A (111) slab of Sc6Sn2O (space group Fm-3m, cubic) (slab thickness = 10.2 Å) was studied in PBEsol, where its density of states N(E) averaged over approximately E_F ± 0.2 eV equals 1.273 states/eV per atom.
A (001) slab of Ag2Cu3 (space group I4/mmm, tetragonal) (slab thickness = 8.7 Å) was studied in r²SCAN, where its density of states N(E) averaged over approximately E_F ± 0.2 eV equals 0.287 states/eV per atom.
BaPt2Al2 (space group P4/nmm, tetragonal) was studied in MS1, where its density of states N(E) averaged over approximately E_F ± 0.2 eV equals 0.557 states/eV per atom.
Within PBEsol, a (100) slab of cobalt monosilicide (CoSi) (space group Pnma, orthorhombic) (slab thickness = 10.6 Å) is found to have a density of states N(E) averaged over approximately E_F ± 0.2 eV of 0.680 states/eV per atom, a spin polarization around the Fermi energy of -17.14 % and a largest on-site spin moment of 0.692 μ_B.